With DFT-r2SCAN, we obtain for Li on Zr's site in rock-salt ZrN [Fm-3m] (remark: not checked against measurements) a diagonal component of the isotropic elastic dipole tensor, P_11 = P_22 = P_33 (positive for lattice expansion) of -5.5 eV.

Calculations on an In self-interstitial in zinc-blende indium(III) phosphide (in its lowest form at each charge) with DFT-HSE06 yield a principal value of the isotropic elastic dipole tensor, P, for q = +3 and E_F = E_VBM (positive = expansive) of 14.6 eV.

With DFT-r2SCAN, we obtain for Sn on P's site in zinc-blende GaP [F-43m] (in its lowest form at each charge) (remark: not checked against measurements) a principal value of the isotropic elastic dipole tensor, P, for q = -1 and E_F = E_VBM (positive = expansive) of 8.4 eV.

With RPBE, we obtain for a Ge substitutional in alpha-iron (remark: this method missed its lab check) a diagonal component of the isotropic elastic dipole tensor, P_11 = P_22 = P_33 (positive for lattice expansion) of 5.4 eV.